Computed values

dissociative electron attachment to gas-phase ReCl5 yielding Cl⁻ and ReCl4 by ωB97M-V//ωB97X-D3(BJ) (remark: not checked against measurements) => thermochemical threshold energy at 0 K -1.04 eV
amorphous Al2O3 surface with an OH density of 7.2 nm⁻², reaction SiMe3(NEt2) → SiMe3* + NEt2* (SiMe3(NEt2) = (diethylamino)trimethylsilane), 1.11 nm² periodic slab model by r2SCAN+rVV10 (remark: not checked against measurements; one patch of a glass that a learned potential made; the slab has a lower form) => reaction energy (from the separated reactants to the adsorbed products, with the surface annealed) -0.98 eV
cubic W (Im-3m, No. 229), W vacancy at the 1/2⟨111⟩ 71° mixed dislocation, 1/2⟨111⟩(110) slip system, dislocation line along ⟨111⟩, one defect every 8.2 Å along the dislocation by GGA-PBEsol => distance of its best site from the core's centre 1.2 Å, excess Voronoi volume of its best site in the clean core -3.1 %
Si(110), with one H on each top Si atom, etch step F2(g) → F (on a further H) + F (on the site's neighbour Si), with the surface's Si-H parted, which frees HF (the first reaction of F2 near the Si-Si chain bond of (*Si)(*SiH)2SiF), 1.25 nm² cell by rev-vdW-DF2//r2SCAN+rVV10 (remark: not checked against measurements) => reaction energy (from the separated reactants to the product) -6.65 eV